Compound  Space group  Method  Work function φ [eV]
(101̄) MoNb₂Ti₃ surface  P2₁/m, no. 11  r²SCAN  4.52
(103) AlFeMn surface  P4/nmm, no. 129  r²SCAN  4.64